free-standing (001) slab of monoclinic (P21/c) Hf0.5Zr0.5O2 with 6 cation layers, interleaved Hf and Zr planes, top and bottom surfaces each with 2 HF adsorbed per 27 Å² cell
functional: one-shot HSE06 on r²SCAN+rVV10 orbitals and geometries
remark: not checked against measurements; sensitive to the arrangement of H; the k-mesh can miss a band edge
electron affinity (from the bulk band edge, face with the lower vacuum level): 2.66 eV